MgZn₂S₂Te (space group Imm2), (100) face, d_slab = 4.0 Å by HSE => calculated direct gap Eg,dir 2.970 eV
ordered Si₀.₅Ge₀.₂₅Sn₀.₂₅ (space group Fmm2), (010) face, H-terminated 14.5 Å slab by HISS => calculated direct gap Eg,dir 1.372 eV
In5N2As2Sb (space group Cm), (010) surface, 4.0 Å film by r²SCAN => calculated direct gap Eg,dir 1.785 eV
RhAsTe (space group Pca2₁), (010) face, d_slab = 12.3 Å by HSE => calculated direct gap Eg,dir 0.985 eV
Ca₂HfO₄ (space group Pbam), (100) face, d_slab = 8.5 Å by HISS => calculated direct gap Eg,dir 4.113 eV
KCl3 (space group P-1), (001) surface, 22.8 Å film by GW (G₀W₀@r²SCAN) => calculated direct gap Eg,dir 5.786 eV
CdAl₄As₄Se (space group R3m), (112̄0) face, d_slab = 4.0 Å by r²SCAN => calculated direct gap Eg,dir 2.460 eV
ordered Mg₀.₄Cd₀.₆S₀.₂Se₀.₈ (space group R3m), (112̄0) face, d_slab = 4.2 Å by HSE => calculated direct gap Eg,dir 3.290 eV
ZrSn2S6 (space group P-31m), sheet, 1 layer by GW (G₀W₀@PBE) => calculated direct gap Eg,dir 2.572 eV
YSiO (space group R3̄m), (112̄0) face, d_slab = 5.6 Å by HISS => calculated direct gap Eg,dir 0.403 eV
Rb₂CdSnTe₄ (space group I4̄2m), (100) face, d_slab = 4.4 Å by HISS => calculated direct gap Eg,dir 2.707 eV
BaGeOsO₆ (space group P312), (112̄0) face, d_slab = 5.2 Å by HSE => calculated direct gap Eg,dir 3.493 eV
Mg₂ZnN₂ (space group I4/mmm) by HSE => calculated direct gap Eg,dir 1.442 eV
ZnAl₂Se₄ (zinc aluminum selenide) (space group I4̄2m), (101) face, d_slab = 9.7 Å by GGA-PBEsol => calculated direct gap Eg,dir 2.053 eV [lab value: bulk ZnAl2Se4 (I-4): band gap 3.5 eV (single crystal, 298 K)]
ordered Sc₀.₂₅In₀.₂₅Al₀.₅N (space group P3m1), (112̄0) face, d_slab = 6.6 Å by r²SCAN => calculated direct gap Eg,dir 1.918 eV
AcGaF₆ (space group R3̄m), (112̄0) face, d_slab = 7.1 Å by HISS => calculated direct gap Eg,dir 9.623 eV
BaCrO₄ (barium chromate) (space group I4₁/amd), (100) face, d_slab = 7.8 Å by HSE => calculated direct gap Eg,dir 4.322 eV [lab value: bulk BaCrO4 (Pnma): band gap 2.6 eV]
Mg₂AgGaSe₄ (space group I4̄2m), (100) face, d_slab = 6.0 Å by HISS => calculated direct gap Eg,dir 2.659 eV
CsCaBr₃ (caesium calcium bromide) (space group Cmcm), (100) face, d_slab = 4.3 Å by vdW-DF3-opt1 => calculated direct gap Eg,dir 4.161 eV
LaBiO2Se (space group P21/m), (110) surface, 10.3 Å film by HSE => calculated direct gap Eg,dir 2.888 eV
ZnSeF (space group C2), (100) surface, 10.2 Å film by HSEsol => calculated direct gap Eg,dir 2.192 eV
CaAs₂ (space group P2₁/m), (010) face, d_slab = 5.7 Å by r²SCAN (remark: doubtful: the gap is so narrow that the bands may be crossed or inverted) => calculated direct gap Eg,dir 0.338 eV
Bi2SeO6 (space group Ccce) by r²SCAN+D3(BJ)-ATM => calculated direct gap Eg,dir 2.771 eV
B5PAs2Sb2 (space group Imm2) by HISS => calculated direct gap Eg,dir 1.335 eV